DFT results

formula & space group & case & functional & remark & surface energy [J/m^2] \\
\hline
ordered Hf$_{0.5}$Ti$_{0.5}$Si$_2$(010) surface & Amm2, No. 38 & slab thickness = 7.2 Å & PET-MAD-S 1.6 (machine-learned potential) & - & 2.12 \\
C$_3$Ta$_2$Ti(001) surface & Immm, No. 71 & slab thickness = 18.7 Å & LDA & doubtful: it includes the strain energy of another functional's geometry & 4.20 \\
AuLiTe4 & P2/c & (010) surface, 4.4 Å film & PBE & doubtful: it includes the strain energy of another functional's geometry & 0.13 \\
rock salt ClCs(110) surface & - & slab thickness = 9.7 Å & PET-MAD-S 1.6 (machine-learned potential) & - & 0.23 \\
CuPt-ordered Ga2AsSb & R3m & (11-20) surface, 8.5 Å film & RPBE & doubtful: it includes the strain energy of another functional's geometry & 0.33 \\
NTa(10$\bar{1}$0) surface & P$\bar{6}$2m, No. 189 & slab thickness = 11.9 Å & PBE & doubtful: it includes the strain energy of another functional's geometry & 2.77 \\
TaNbN2 & P-6m2 & (11-20) surface, 8.8 Å film & PBEsol & - & 3.34 \\
CuPt-ordered GaP$_{0.5}$As$_{0.5}$(11$\bar{2}$0) surface & - & slab thickness = 9.8 Å & PBE & - & 0.63 \\
Al$_2$GaInP$_4$(11$\bar{2}$0) surface & R3m, No. 160 & slab thickness = 3.9 Å & PET-OMAD-S (machine-learned potential) & - & 0.73 \\
CN$_2$Ta$_3$(010) surface & Amm2, No. 38 & slab thickness = 13.7 Å & PBEsol & - & 3.48 \\
HfNi$_3$(0001) surface & R$\bar{3}$m, No. 166 & slab thickness = 6.3 Å & SevenNet-0 (machine-learned potential) & - & 1.88 \\
ordered Cd$_{0.5}$Zn$_{0.5}$Se(11$\bar{2}$0) surface & P3m1, No. 156 & slab thickness = 4.1 Å & MACE-MPA-0 (machine-learned potential) & - & 0.19 \\